Formula, Symmetry, Functional, Magnetization M [μ_B/atom]
alpha-manganese(II) telluride, -, RPBE, 0.00
monoclinic SbFeO₂F₂, "C2/c, #15", SCAN, 0.00
rhombohedral Ba₂VTeO₆, "R3̄m, #166", PBE+U, 0.00
Fe4TiGeO8, I-4m2, PBE+U, 0.00